First-principles data

- a-SiO₂ slab with 4.1 surface OH per nm², MoO2Cl2 adsorbed on a full inhibitor layer of butanoic acid (bound by nPrCOOH + OH* → C4H7O2* + H2O; 3.4 per nm²), less one molecule per cell,, simulation cell cross-section 1.45 nm²: transition-state theory on r²SCAN+rVV10 (remark: not checked against measurements; one patch of a glass that a learned potential made; the slab has a lower form; with estimated vibrations) Ea(molecular desorption, 400 °C) in the Arrhenius rate law 0.75 eV, log10 of the pre-exponential factor for molecular desorption in s⁻¹ at 400 °C 18.0, log10 of the first-order rate constant for molecular desorption in s⁻¹ at 250 °C 10.7, log10 of the first-order rate constant for molecular desorption in s⁻¹ at 400 °C 12.3